r²SCAN + transition-state theory with r²SCAN vibrations run on Si vacancy on the Ir/Si-terminated (010) surface of MnP-type IrSi, ideal bulk termination (remark: this method missed its lab check on pure metals' adatoms; the perfect crystal would probably distort at 0 K; a lower path may exist; this ideal face wouldn't be stable in equilibrium; the crystal distorts easily, so it may depend on the cell; may not be converged with the cell's size) finished: log10(δD_s / cm³ s⁻¹) at 100 °C across [100], stoichiometric crystal = -34.8, log10(δD_s / cm³ s⁻¹) at 300 °C across [100], stoichiometric crystal = -25.6, log10(δD_s / cm³ s⁻¹) at 400 °C across [100], stoichiometric crystal = -23.1